With HSE, we obtain for GaGe [Cmc21] (remark: doubtful: it includes the strain energy of another functional's geometry) a formation energy of 0.1 eV/atom.
With r²SCAN, we obtain for Be2CdS2Se [Cmc21] a formation energy of -1.0 eV/atom.
With HSE, we obtain for Mo₂S₂Se₄Sn [P3m1, No. 156] (remark: doubtful: it includes the strain energy of another functional's geometry) a formation energy of -0.5 eV/atom.
Calculations on V3Mn6ZnCd2 [Cmmm] with SevenNet-0 (machine-learned potential) (remark: doubtful: it relaxed to a cell whose proportions differ from the given one's by over 8%) yield a formation energy of 0.1 eV/atom.
Calculations on CGe₂Pb₂Sn [I4̄m2, No. 119] with MS-B86bl yield a formation energy of 0.7 eV/atom.
Calculations on MgPt2Cd [I4/mmm] with HSE yield a formation energy of -0.7 eV/atom.
Calculations on CO₃Ta₄ [Pm3̄m, No. 221] with SevenNet-0 (machine-learned potential) yield a formation energy of -0.9 eV/atom.
With AM05, we obtain for CaCdGa₃ [I4̄m2, No. 119] a formation energy of -0.3 eV/atom.
Calculations on Br₂ClHK₄ [P2/m, No. 10] with LDA (remark: doubtful: it includes the strain energy of another functional's geometry) yield a formation energy of -1.6 eV/atom.
With r²SCAN, we obtain for V4N2PAs [P-6m2] a formation energy of -0.9 eV/atom.
With r²SCAN, we obtain for Al2SiS [I-42d] a formation energy of -0.5 eV/atom.
With LDA, we obtain for Al₂InRh₃ [P4/mmm, No. 123] (remark: doubtful: it includes the strain energy of another functional's geometry) a formation energy of -0.9 eV/atom.
With vdW-DF2, we obtain for PtCuAl2 [I4/mmm] a formation energy of -0.6 eV/atom.
Measurements on BN (hexagonal, P63/mmc) find a formation enthalpy of -60.7 kcal/mol (298 K, combustion calorimetry). Calculations on boron nitride [P6̄m2, No. 187] with RPA@r2SCAN yield a formation energy of -1.3 eV/atom.
With r²SCAN, we obtain for AlAu₂BaGa [I4̄m2, No. 119] a formation energy of -0.6 eV/atom.
With GGA-PBEsol, we obtain for CdSSe₂TeZn₃ [Cm, No. 8] a formation energy of -0.6 eV/atom.